Simulation summary

Q: What does dielectric-dependent r2SCAN hybrid on r2SCAN geometries give for nickel replacing silicon at the Shockley partial of 90° character in Si (space group Fd-3m, no. 227) (Burgers vector 1/6⟨112⟩, line along ⟨110⟩, glide plane (111), core structure: glide set, with the double-period reconstruction, one defect per 15.4 Å of line) (remark: the same calculation in r2SCAN missed its lab check)?
A: The binding energy to the dislocation (positive if they attract, Fermi level at mid-gap, charge 0 at the core and -1 in the bulk) is 1.15 eV.

Q: What does r2SCAN meta-GGA give for Mn on Ga's site at the Ga core of the 30° Shockley partial in GaAs (space group F-43m) (Burgers vector 1/6⟨112⟩, line along ⟨110⟩, glide plane (111), core structure: glide set, with its core atoms paired along the line, one defect per 16.0 Å of line) (remark: this method missed its lab check in Si; includes the potential of a charged line, which depends on the cell)?
A: The binding energy to the dislocation (positive if they attract, charge -1) is 0.17 eV and the binding energy to the dislocation (positive if they attract, charge +1) is 0.91 eV.

Q: What does DFT (PBEsol) give for B interstitial at the 1/2⟨111⟩ 71° mixed dislocation in Mo (space group Im-3m, no. 229) (1/2⟨111⟩(110) slip system, dislocation line along ⟨111⟩, one defect every 8.1 Å along the dislocation) (remark: the same calculation in r2SCAN missed its lab check in other metals)?
A: The binding energy to the dislocation (positive if they attract) is 2.37 eV.

Q: What does r2SCAN meta-GGA give for interstitial Na at the Si core of the basal 90° Shockley partial in SiC (space group P63mc) (4H polytype, Burgers vector 1/3⟨1-100⟩, line along ⟨11-20⟩, glide plane (0001), core structure: glide set, with the double-period reconstruction, one defect per 12.3 Å of line) (remark: this method missed its lab check in Si)?
A: The binding energy to the dislocation (positive if they attract, Fermi level 0.48 eV above the valence band) is 1.92 eV and the binding energy to the dislocation (positive if they attract, Fermi level 2.4 eV above the valence band) is 1.92 eV.